Calculated properties

rev-vdW-DF2 run on Ni(dmap) adsorbed on Al-terminated Ni2Al3(10-11), dmap: 1-dimethylamino-2-propoxide finished: minimum bond length from adsorbed-species nickel to surface aluminum = 2.36 Å, minimum bond length from adsorbed-species oxygen to surface aluminum = 1.92 Å, longest C–C bond in the adsorbed species = 1.53 Å, intra-adsorbate C–O bond length = 1.44 Å, intra-adsorbate Ni–N bond length = 2.04 Å, longest intra-adsorbate C-N bond length = 1.49 Å